HISS predicts that an O vacancy near the interface of Hf₀.₅Zr₀.₅O₂/SiO₂ on the Si(001) substrate (2.2 Å into the amorphous SiO2 from interface 4, the lower (001) face of Si against SiO2, at a site bonded to 2 Si, Fermi level at the VBM of Si, against O2 molecules) (remark: one site in one model; not checked against measurements) has a formation energy (charge +1) of 5.63 eV and a formation energy (charge 0) of 5.50 eV. r²SCAN+rVV10//rev-vdW-DF2 predicts that NH₂ on Si-precovered (10.3 Si/nm²) Ru/Si-terminated CsCl-type RuSi(110) (slab area 0.97 × 10⁻¹⁴ cm² per cell) (remark: the same calculation in rev-vdW-DF2 missed its lab check on clean surfaces) has a formation energy (against NH3(g) and H2(g)) of -0.81 eV and a change in adsorption energy from the clean surface (positive if weaker) of -0.49 eV. r2SCAN meta-GGA gives V_Ga near the SiO₂/(1-100)-oriented GaN interface (6.2 Å into the GaN from interface 2, at a site bonded to 4 N, Fermi level at the VBM of GaN, against α-Ga) (remark: one site in one model; a broken-symmetry spin state; not checked against measurements) a formation energy (charge +1) of 7.37 eV. optB88-vdW//rev-vdW-DF2 gives additional O adatom on Al/Co-terminated CoAl(110) already covered with 13.2 O per nm² (slab area 0.91 × 10⁻¹⁴ cm² per cell) (remark: the same calculation in rev-vdW-DF2 missed its lab check on clean surfaces; the surface itself rearranges; the layer rearranges into a higher form than its reference, and a lower one may exist; an adsorbed state may be short-lived; may include a further rebuilding of the surface) a formation energy (against H2O(g) and H2(g)) of 0.24 eV and a change in adsorption energy from the clean surface (positive if weaker) of 1.16 eV. optB88-vdW//rev-vdW-DF2 gives NH2 adsorbed on Ru(10-15) precovered with 1.8 (Cp) per nm² (1.69 nm² cell) (remark: the same calculation in rev-vdW-DF2 missed its lab check on clean surfaces) a formation energy (against NH3(g) and H2(g)) of -1.11 eV. rev-vdW-DF2 predicts that Ir(CH3NC(CH3)NCH2)(CO)2 adsorbed on Ir(111) precovered with 6.2 CN per nm² (slab area 1.61 × 10⁻¹⁴ cm² per cell) (remark: this method missed its lab check on clean surfaces; the layer rearranges into a higher form than its reference, and a lower one may exist; the search may have missed a lower arrangement of the layer) has a formation energy (against Ir(s), CH4(g), NH3(g), H2O(g) and H2(g)) of 6.56 eV. HSE06 hybrid DFT gives C on Hf's site near the interface of monoclinic HfO2(001) on amorphous SiO2 (0.4 Å into the monoclinic HfO2 from interface 2, at a site bonded to 7 O, Fermi level at the VBM of monoclinic HfO2, against graphite and hcp Hf) (remark: one site in one model; includes a wider rearrangement of the stack; its depth differs with its charge; a hybrid's energy for a metal is a doubtful reference; not checked against measurements) a formation energy (charge -2) of 16.70 eV. r²SCAN+rVV10//rev-vdW-DF2 predicts that EtCp adsorbed on Rh(100) (remark: the same calculation in rev-vdW-DF2 missed its lab check) has a formation energy (against CH4(g) and H2(g)) of 4.70 eV.